Calculated properties

crystal  space group  system  functional  remark  result  expt.
low-temperature Ni3Sn2  -  (001) slab, 16.4 Å slab  PW91  -  computed band-gap energy 0.00 eV  -
monoclinic MoReS4 (molybdenum rhenium sulfide)  Pm  -  PBE+D3(BJ)  -  a-axis length 5.460 Å; cell parameter along the b axis 3.115 Å; unit-cell parameter c 6.274 Å; mass per unit volume 6.673 g/cc; avg. NN distance rNN 2.386 Å; β (conventional cell) 106.8 deg  -
hexagonal ZrRu2 intermetallic  P6_3/mmc  V_{Zr}×, 36-atom supercell  DFT-PBEsol  -  mean outward displacement of first-shell atoms from the defect site -0.038 Å; largest host-atom relaxation distance 0.273 Å  -
monoclinic MoSSe2TeW  Pm  -  r2SCAN+D3(BJ)  -  harmonic average of the effective mass of holes over crystal directions 0.990 m₀; energy of mixing ΔE_mix (reference states: WMoS2Se2 and WMoTe2Se2, both in space group Pm) 12.29 meV per atom  -
Mo2Te3Se  -  sheet  revPBE  doubtful  work function φ 4.22 eV  -
trigonal C6Ge5Si  P31m  (10-10) slab, 9.5 Å slab  rVV10  doubtful: it includes the strain energy of another functional's geometry  E_surf 0.83 J m⁻²  -
rhombohedral CdHgTe2 (cadmium mercury telluride)  R3m  V_{Cd}×, 28-atom supercell  DFT-PBE  -  net spin magnetic moment per cell 0.047 μB; maximum site-projected spin moment 0.004 μB  -
monoclinic TiNbGe4 (titanium niobium germanide)  C2  Mg_{Ti}, 1 out of 5  DFT-PBE  -  ΔE_sub 1.64 eV  -
orthorhombic InNa3O2 (indium sodium oxide)  Pmmm  V_{In}×, 24-atom supercell  DFT-PBE  -  electronic density of states near the Fermi level (within about 0.4 eV) 0.231 states/eV per atom  -
monoclinic NaBiO2 (sodium bismuth oxide)  C2/c  (001) slab, 9.6 Å slab  HSE06@PBE  -  computed Eg^dir 2.999 eV  -
2H-Te2W  -  2D sheet, thickness of 2 layers  rev-vdW-DF2  doubtful  CBM effective mass 0.46 m₀  -
orthorhombic Zr2TaNb2N5 (zirconium tantalum niobium nitride)  Imm2  -  DFT-PBE  -  electronic density of states near the Fermi level (within about 0.4 eV) 0.399 states/eV per atom  -
tetragonal AsBaFZn  P4/nmm  V_{Zn}×, 32-atom supercell  DFT-r2SCAN  doubtful: the moment doesn't fit the electron count, so bands are partly filled on this k-mesh  net spin magnetic moment per cell 0.665 μB; maximum site-projected spin moment 0.085 μB  -
trigonal Pt4S7Se  P3m1  2D sheet, 1-layer-thick film  r2SCAN+D3(BJ)  -  formation energy per atom -0.40 eV per atom  -
MgCdZnO3  Cm  neutral Zn interstitial, 36-atom cell  DFT-PBE  -  computed widest band gap in the vicinity of the Fermi level 0.662 eV; computed HOMO-LUMO energy gap ΔEHL 0.000 eV  -
O2Ti-II  -  (100) slab, 4.5 Å slab  DFT (LDA)  -  conduction band minimum below the vacuum level 5.08 eV  O2Ti (phase not stated): electron affinity = 4.1 eV (from conduction band minimum versus vacuum)
rhombohedral LiAg intermetallic  R-3m  (10-10) slab, 4.2 Å slab  DFT-PBE  -  E_surf 0.72 J m⁻²  -
Sc4Co7Ge6  Im-3m  neutral Sc vacancy, 34-atom cell, from the pure elements  DFT-r2SCAN  -  energy of formation 4.23 eV  -
cubic AlCs3F6  Fm-3m  (110) slab, 13.0 Å slab  DFT-r2SCAN  -  conduction band minimum below the vacuum level 0.90 eV  -
trigonal In2PSb  P3m1  (11-20) slab, 6.7 Å slab  DFT-HSE06  -  ionization energy 5.40 eV  -
rhombohedral Ga2Al3As5 (gallium aluminum arsenide)  R3m  -  PET-MAD-S 1.6+D3(BJ) (machine-learned potential)  -  V/N 22.5 Å³/atom  -
orthorhombic GeO8Si2Sn  Cmm2  V_{Si}× (site 2 of 2), vs. pure elements, 24 atoms/cell  MACE-MPA-0 (machine-learned potential)  -  energy of formation 13.07 eV  -
trigonal CN2Nb2Ta  P3m1  -  PET-OMat-S (machine-learned potential)  -  shear modulus (VRH average) 189.8 GPa; polycrystalline Young's modulus (Hill) 471.4 GPa; second-order elastic constant C11 540.4 GPa; second-order elastic constant C12 169.7 GPa; second-order elastic constant C13 154.5 GPa; second-order elastic constant C33 717.5 GPa  -
orthorhombic BrCl3Cs3I2Rb3  Cmm2  -  DFT-r2SCAN  doubtful: it includes the strain energy of another functional's geometry  energy of mixing ΔE_mix (reference states: CsRbClBr and CsRbClI, both in space group P4mm) 4.737 meV per atom  -
α-LiNOSi  -  -  rev-vdW-DF2  -  computed band-gap energy 5.48 eV  -
monoclinic InGa2Al3N6 (indium gallium aluminum nitride)  Cm  -  DFT-PBEsol  -  minimum interatomic distance 1.873 Å  -
cubic LaLuB12 (lanthanum lutetium boride)  Fm-3m  -  PET-OMAD-S (machine-learned potential)  -  V/N 9.9 Å³/atom  -
tetragonal NaAgAu2F8 (sodium silver gold fluoride)  I422  -  DFT-HSE06  doubtful: it includes the strain energy of another functional's geometry  energy of mixing ΔE_mix (reference states: AgAuF4 and NaAuF4, both in space group I4/mcm) 1.154 meV per atom  -
trigonal TaNbC (tantalum niobium carbide)  P3m1  V_{Ta}×, vs. pure elements, 27 atoms/cell  PET-OMat-S (machine-learned potential)  -  energy of formation 4.30 eV  -
monoclinic Sn5Ge11 (tin germanide)  Pm  -  DFT-r2SCAN  -  formation energy per atom 0.08 eV per atom  -
WMoGe2 (tungsten molybdenum germanide)  -  thin film exposing the (10-10) face, approximately 8 Å thick, with P on the outermost Ge sites  DFT-PBE  -  electronic density of states near the Fermi level (within about 0.2 eV) 0.819 states/eV per atom  -
rock-salt ZrN  Fm-3m  (001) surface, 20.5 Å film  DFT-PBEsol  -  work function φ 2.32 eV  ZrN (Fm-3m): work function = 3.9 eV